Computed values

We ran PBEsol ΔSCF on r²SCAN+rVV10 geometries on a surface Hf atom (bonded to 6 O and N, and to F of the adsorbate; 1.6 Å below the adsorbate-free surface's top heavy atom) beside intact adsorbed MoF6 on aminated monoclinic HfO2(001) (bridging NH2: 3.8 nm⁻², bridging OH: 3.8 nm⁻²) (coverage 0.95 per nm²) (remark: its lab check passed, but had no case like this; the surface is metastable, as it has a lower form; its calibration, in a metal, may not carry over; at best metastable, as a reacted form is lower; less sure for a transition metal in a compound) and found that its core-level Hf 4f7/2 binding energy (from the vacuum level of the adsorbate-free surface, calibrated to one measured line) is 20.78 eV.